Q: What does r2SCAN on HSE06 geometries give for Tc on Ti's site in rutile TiO2 in P42/mnm (charge +2, spin 1/2, about C2 symmetry, nucleus: O with 1 Tc at 1.74 Å and 2 Ti at 2.20 Å, 1.74 Å from the atom with the most spin) (remark: in a test radical the isotropic part was over 25% off the all-electron value)?
A: The isotropic ¹⁷O hyperfine coupling a is 4.05 MHz and the axial ¹⁷O hyperfine coupling b (A∥ = a + 2b) is 2.12 MHz.

Q: What does RPBE//r2SCAN+rVV10 give for the ligand transfer F* + Zn(C2H5)2 → C2H5* + ZnF(C2H5), which hands C2H5 to a top Al atom (originally bonded to 2 O and 2 F) on surface-fluorinated α-Al2O3(0001), 10.2 F nm⁻² (1.37 nm² surface cell) (remark: not checked against measurements; the starting site has a lower form)?
A: The energy of the most strongly bound state found (relative to the separated reactants) is -0.24 eV and the reaction energy (from the most strongly bound state found to the separated products) is 0.81 eV.

Q: What does TASK give for N_O with an additional F near the a-SiO2/a-InGaZnO4 interface, model 2 (1.5 Å from interface 1 on the amorphous InGaZnO4 side) (remark: one site in one model; the glass itself may hold the carrier; the same calculation in HSE06 missed its lab check)?
A: The transition level above valence band of amorphous InGaZnO4 (-1/-2) is 2.36 eV.

Task: estimate the LAK on r2SCAN geometries result for an O atom (bonded to 2 Ga and 1 Zn; 3.37 Å from the defect) at interstitial H (charge +1; as a hydroxyl; nearest metals Ga at 2.4 Å, Ga at 2.4 Å, Ga at 2.8 Å, Zn at 2.9 Å and Ga at 3.0 Å) in amorphous Ga-Zn oxide (Ga:Zn = 5:1) (remark: such values missed their lab check; a learned potential made the glass).
Answer: quadrupole coupling C_Q of ¹⁷O 4.70 MHz

Task: estimate the PBEsol on HSE06 geometries result for the (Y_Hf + Ti_Hf) complex in ferroelectric orthorhombic hafnium oxide (charge 0, spin 1/2, about C1 symmetry, nucleus: Hf with 7 O at 2.03 to 2.25 Å, 2.25 Å from the atom with the most spin) (remark: hardly checked against measurements for such a metal; a lower, rearranged state exists; the electron may be partly the host's own; the isotropic part lacks core polarization).
Answer: isotropic ¹⁷⁷Hf hyperfine coupling a -8.46 MHz and axial ¹⁷⁷Hf hyperfine coupling b (A∥ = a + 2b) 0.34 MHz

Task: estimate the HSE06 ΔSCF on r2SCAN+rVV10 geometries result for a C atom (in a molecule with no bond to the surface; bonded to 3 H and N; one of 10 alike) of intact adsorbed Ta(NMe2)5 on α-cristobalite SiO2 (101) with silanol number αOH = 4.9 nm⁻² (single silanols) (adsorbate coverage of 0.61 per nm²) (remark: not checked against measurements; at best metastable, as a reacted form is lower).
Answer: core-level C 1s binding-energy shift (relative to C bonded to 3 H and N in gaseous Ta(NMe2)5) -0.15 eV

Task: estimate the harmonic transition-state theory on r2SCAN+rVV10//rev-vdW-DF2 result for Al–I bond cleavage in surface-bound Al(CH3CH(CH2)CH3)3I, giving adsorbed Al(CH3CH(CH2)CH3)3 and adsorbed I, on Al/Cu-terminated η2-CuAl(001) (lattice axes b < c < a) (remark: the same calculation in rev-vdW-DF2 missed its lab check on barriers; a pose with a barely broken bond is lower).
Answer: log10 of the backward rate constant in s⁻¹ (300 °C, per site at unit coverages) 7.0

Q: What does RPBE//rev-vdW-DF2 give for the elementary step Ta(CH3)3Cl2* → Ta(CH3)2Cl2* + CH3* over the Si termination of TaSi2(10-12) in the presence of preadsorbed hydrogen (13.8 atoms/nm²) (surface cell area 1.53 nm²) (remark: the surface itself rearranges; the reactant is unbound in this method, so this means little)?
A: The activation barrier from the adsorbed reactant is 1.36 eV.

Task: estimate the RPBE//rev-vdW-DF2 result for the reaction Al(CH3)2Cl* → Al(CH3)2* + Cl* on Al/Co-terminated CoAl(110) precovered with 14.3 Al per nm² (0.91 nm² cell) (remark: further bonds break past the saddle).
Answer: energy of the transition state relative to the gas-phase reactant -0.77 eV

Q: What does HSE06 on r2SCAN+rVV10 geometries give for HfO2 with the monoclinic P21/c structure and dual cation substitution by Si (3.12%) and Sn (3.12%) (unstressed, disorder represented by a single Hf30SiSnO64 quasirandom cell) (remark: not checked against measurements)?
A: The highest filled level relative to the polar Pca21 phase's (aligned at the anions) is 0.08 eV and the lowest empty level relative to the polar Pca21 phase's (aligned at the anions) is -0.11 eV.

Task: estimate the HISS result for As at the Ga site near the cation-terminated In0.5Ga0.5As(001) interface with Al2O3 on top (0.6 Å deep in In0.5Ga0.5As, measured from interface 1 (upper cation-terminated (001) face of In0.5Ga0.5As against Al2O3), 2 As + 2 O neighbours) (remark: one site in one model; shallow levels aren't counted).
Answer: stable charge with the Fermi level at the VBM of In0.5Ga0.5As 2 e and stable charge with the Fermi level at the CBM of In0.5Ga0.5As 0.00 e

Q: What does PBEsol ΔSCF on HSE06 geometries give for a C atom (bonded to 1 H at 1.10 Å and 3 Si at 1.92 to 1.97 Å; bonded to the added H; 3.8 Å into the 4H-SiC from the interface at the Si face (0001) of 4H-SiC) at interstitial H (charge +1; 4.5 Å into the 4H-SiC from the interface at the Si face (0001) of 4H-SiC) in a stack of SiO2 on the polar faces of 4H-SiC (model 3) (remark: atoms' shifts narrowly missed their lab check; one small model of the interface)?
A: The core-level C 1s binding-energy shift (relative to the same atom without the defect) is 1.57 eV, the initial-state part of the C 1s shift (relative to the same atom without the defect) is 1.59 eV and the final-state (screening) part of the C 1s shift (relative to the same atom without the defect) is -0.02 eV.

Task: estimate the DFT (PBEsol) result for argon at the Σ9 (114)[1-10] symmetric tilt grain boundary in bcc molybdenum (one segregated atom for every 0.84 nm² of boundary) (remark: only its sign in r2SCAN was checked against measurements).
Answer: Rice-Wang change in the work of separation per solute atom (negative if embrittling) (solute at its most stable site on either fracture surface) -5.70 eV

Q: What does RPBE-D3//r2SCAN+rVV10 give for HCOOH adsorbed on fluorinated bixbyite In2O3(111) with 3.4 bridging F per nm² (coverage 0.56 per nm², reacted: split into CHO2 (on In) and H (on O), 1 O-H bond opened) (remark: not checked against measurements; other products may be lower)?
A: The reactive adsorption energy from the gas (negative if exothermic) is -1.32 eV.

Q: What does RPBE ΔSCF on r2SCAN+rVV10 geometries give for an Al atom (in CH3Al; bonded to C, and to 3 Co of the surface) of reacted AlMeCl2 (split into CH3Al (on Co) and 2 × Cl (on Co)) on clean (0001) surface of cobalt (adsorbate coverage of 1.19 per nm²) (remark: not checked against measurements; other products may be lower)?
A: The core-level Al 2p3/2 binding-energy shift (relative to Al bonded to C and 2 Cl in gaseous AlMeCl2, after adding the adsorbate-free surface's work function) is -4.08 eV.

Q: What does DFT (r2SCAN) give for a Na_Ga center in α-gallium nitride (charge 0, Cs but nearly C3v symmetry, local vibrational mode: the highest of 4, mainly a stretch of N-Na, in a phonon gap)?
A: The share of the mode's kinetic energy (on an N 2.19 Å from the defect's Na) is 0.66 and the share of the mode's kinetic energy (on the defect's Na) is 0.16.